Simulation summary

[DFT-PBEsol] PtPdNi2Si2 in P4mm, tetragonal, +0.8% [001] uniaxial strain: (ρλ)_c = 35.58 10⁻¹⁶ Ω m², E(ε) − E(0) = 0.692 meV atom⁻¹, axial stress under uniaxial loading (tensile positive) = 2.096 GPa
[DFT-r2SCAN] LaAuAlSi2 in I4mm: (ρλ)_c = 37.58 10⁻¹⁶ Ω m²
[DFT-PBEsol] Pd3S2 in R32: (ρλ)_c = 22.16 10⁻¹⁶ Ω m²
[DFT-r2SCAN] Zr4InGa in I422: (ρλ)_c = 9.918 10⁻¹⁶ Ω m²
[DFT-PBEsol] Ca2Mg3Au in R-3m, rhombohedral: (ρλ)_c = 13.27 10⁻¹⁶ Ω m², polycrystalline Poisson's ratio ν (Hill average) = 0.288, polycrystalline longitudinal elastic wave velocity v_l = 4.165 km/s, transverse wave speed c_T in a polycrystalline solid = 2.273 km/s, Debye temperature Θ_D from the average sound velocity = 260.0 K
[DFT-PBEsol] SrGe3Si in I4mm, tetragonal (remark: doubtful: two programs disagree under PBEsol): (ρλ)_c = 32.44 10⁻¹⁶ Ω m²
[DFT-r2SCAN] BaLa in P-3m1, trigonal: (ρλ)_c = 22.51 10⁻¹⁶ Ω m²
[DFT-r2SCAN] ScCoNiB2 in I-4m2, tetragonal, keeping the YCoNiB2 lattice: (ρλ)_c = 9.317 10⁻¹⁶ Ω m²
[DFT-r2SCAN] TiNi2Al3 in P4/mmm: (ρλ)_c = 16.43 10⁻¹⁶ Ω m²
[DFT-PBEsol] TaZn5 in P-62m, hexagonal, keeping the TaAu5 lattice: (ρλ)_c = 7.497 10⁻¹⁶ Ω m²
[DFT-PBEsol] LaCd2SnGe in I4mm, on the lattice of LaAg2SnGe: (ρλ)_c = 8.556 10⁻¹⁶ Ω m²
[DFT-r2SCAN] Hf2ZnGa in P4/mmm, tetragonal (remark: doubtful: two programs disagree under PBEsol): (ρλ)_c = 24.54 10⁻¹⁶ Ω m²
[DFT-r2SCAN] SrPt3Al2 in P6/mmm, on the lattice of LaPt3Al2: (ρλ)_c = 7.221 10⁻¹⁶ Ω m²
[SOGGA] LuPt2Al3 in P6/mmm, hexagonal: (ρλ)_c = 13.70 10⁻¹⁶ Ω m²
[DFT-r2SCAN] WMoC in P-3m1: (ρλ)_c = 9.514 10⁻¹⁶ Ω m²
[DFT-PBEsol] Cu2Sb in P4/nmm, tetragonal: (ρλ)_c = 12.23 10⁻¹⁶ Ω m²
[DFT-r2SCAN] SrScAg2 in P4/mmm, tetragonal: (ρλ)_c = 14.02 10⁻¹⁶ Ω m²
[DFT-PBEsol] AlB2 in P6/mmm, hexagonal: (ρλ)_c = 6.745 10⁻¹⁶ Ω m²
[DFT-r2SCAN] Ta3VMo2 in P4/mmm: (ρλ)_c = 9.239 10⁻¹⁶ Ω m²
[DFT-PBEsol] NbNi2Zn3 in P4/mmm, tetragonal: (ρλ)_c = 14.24 10⁻¹⁶ Ω m²
[DFT-PBEsol] HfZrCu in P4/mmm: (ρλ)_c = 26.59 10⁻¹⁶ Ω m², polycrystalline Poisson's ratio ν (Hill average) = 0.306, polycrystalline longitudinal elastic wave velocity v_l = 4.454 km/s, transverse wave speed c_T in a polycrystalline solid = 2.353 km/s, Debye temperature Θ_D from the average sound velocity = 296.8 K
[DFT-r2SCAN] BaNaMg2In2 in P-3m1, trigonal: (ρλ)_c = 34.72 10⁻¹⁶ Ω m²
[DFT-r2SCAN] LaCu2B2C in I4/mmm, tetragonal, keeping the LaIr2B2C lattice: (ρλ)_c = 11.07 10⁻¹⁶ Ω m²
[DFT-PBEsol] BaCd2AuZn in I4mm, tetragonal, keeping the BaMg2AuZn lattice: (ρλ)_c = 14.25 10⁻¹⁶ Ω m²
[GAM] AlB2-type ZrB2: (ρλ)_c = 27.45 10⁻¹⁶ Ω m²
[DFT-r2SCAN] Sr2PdAgP2 in P-6m2 (remark: doubtful): (ρλ)_c = 19280 10⁻¹⁶ Ω m²
[DFT-r2SCAN] Ti2Ru3Al in P4/mmm, tetragonal: (ρλ)_c = 10.06 10⁻¹⁶ Ω m²
[DFT-PBEsol] dhcp Au, relaxed from P63/mmc: (ρλ)_c = 9.103 10⁻¹⁶ Ω m²
[DFT-r2SCAN] SrAuIn2Ge in I4mm, tetragonal: (ρλ)_c = 55.88 10⁻¹⁶ Ω m²
[DFT-PBEsol] Ca2CuAuN in P4/mmm, tetragonal: (ρλ)_c = 9.435 10⁻¹⁶ Ω m², polycrystalline Poisson's ratio ν (Hill average) = 0.277, polycrystalline longitudinal elastic wave velocity v_l = 4.509 km/s, transverse wave speed c_T in a polycrystalline solid = 2.505 km/s, Debye temperature Θ_D from the average sound velocity = 317.6 K
[DFT-PBEsol] AgInSn in R-3m, rhombohedral, keeping the AgAuSn lattice: (ρλ)_c = 9.824 10⁻¹⁶ Ω m²
[DFT-r2SCAN] MoCuAl4 in I4/mmm: (ρλ)_c = 18.35 10⁻¹⁶ Ω m²